Y3Te2Se(110) slab (I4/mmm), 8.9 Å film; DFT-HSE06; workfunction: 2.55 eV
Ti2CPb (C2/m); DFT-r2SCAN; unit-cell edge length a: 5.588 Å; cell parameter along the b axis: 3.221 Å; c: 7.239 Å; density: 8.305 g/cm^3; average distance from each atom to its closest neighbor: 2.373 Å; mean nearest-neighbour (NN) distance of lead for a coordination number of 12: 3.145 Å; vs lab value: Ti2CPb (P63/mmc): density = 8.55 g/cm³ (theoretical density from lattice parameters)
ZnO (Pm-3n), S substituting for O, 1 in 12; DD-RSH-CAM; computed width of the largest electronic gap close to E_F: 3.661 eV; computed occupied-unoccupied gap: 3.661 eV; vs lab value: undoped ZnO (phase not stated): band gap = 3.2 eV (near room temperature)
rubidium lithium titanium chloride Rb2LiTiCl6 (P-3m1); HSE12s; net spin moment: 0.10 μ_B/atom
Hf4Co7Ge6 (Im-3m), Ti substituting for Hf, 1 in 8; DFT-r2SCAN; density of electronic states g(E) within roughly 0.4 eV on either side of the Fermi level: 0.521 states/eV per atom
rock-salt LaSb, neutral La vacancy defect, 32-atom cell, Sb-rich; DFT-HSE06 (remark: doubtful: it includes the strain energy of another functional's geometry); formation enthalpy: 3.45 eV
RbTlCdSe2 (C2/m), (010) surface, 4.4 Å film; DFT-r2SCAN; E_vac − E_VBM: 4.09 eV
HfZrAg intermetallic (P4/mmm), (110)-oriented surface, 6.8 Å film; DFT-HSE06; computed band gap E_g: 0.00 eV